When CH3NHCH2 on W(110) is calculated with rev-vdW-DF2, the nearest surface W distance from adsorbate C is 2.27 Å, the nearest surface W distance from adsorbate N is 2.23 Å, the length of the longest C-H bond within the adsorbed species is 1.13 Å, the length of the longest C-N bond within the adsorbed species is 1.50 Å and the N–H bond length in the adsorbate is 1.03 Å.